Computed values

ordered Ge0.375Si0.625 (space group Cmm2) (+1.6% [010] uniaxial strain) was studied in MACE-MPA-0 (machine-learned potential) (remark: without LO-TO splitting), where its highest Γ-point phonon frequency equals 405 cm^-1.